{"compound": "Zr₅C₄O", "space_group": "#12", "system": "silicon atom occupying a carbon lattice site (SiC) (site 1 of 2), sublattice concentration 1/12", "method": "BEEF-vdW", "density of states within about 0.4 eV of the Fermi level [states/eV per atom]": 0.302}
{"compound": "La₂Cu₃AuAs₄", "space_group": "#115", "system": "neutral vacant arsenic site (VAs) (site 1 of 3), calculated in a cell of 40 atoms", "method": "HSE06", "density of states within about 0.4 eV of the Fermi level [states/eV per atom]": 0.155}
{"compound": "CaFe₂Ni₃", "space_group": "#191", "system": "neutral vacant iron site (VFe), calculated in a cell of 36 atoms", "method": "r²SCAN+rVV10", "density of states within about 0.4 eV of the Fermi level [states/eV per atom]": 0.522, "spin polarisation near the Fermi level [%]": -48.97, "net spin moment of the cell [μB]": 41.58, "largest spin moment on one atom [μB]": 3.040}
{"compound": "Sc2Se", "space_group": "P-3m1", "system": "neutral O interstitial, 27-atom cell", "method": "r2SCAN", "density of states within about 0.4 eV of the Fermi level [states/eV per atom]": 0.924}